compound & space group & case & functional & remark & result \\
\hline
Ba2SnSbSe5(100) surface & Cmc21, No. 36 & Ba2SnSbSe5-terminated, with Ba2SnSbSe5 beneath & r²SCAN+rVV10 & - & change in distance of the outermost Sb atoms from the slab midplane on relaxation -0.47 Å; change in distance of the outermost Sn atoms from the slab midplane on relaxation 0.15 Å \\
NbCoAs & Pnma, No. 62 & dilute limit of Au doping & DFT (r2SCAN) & it replaces As & solution energy referenced to the solute chemical potential at saturation 1.18 eV; volume change ΔV 5.5 Å³ per solute atom \\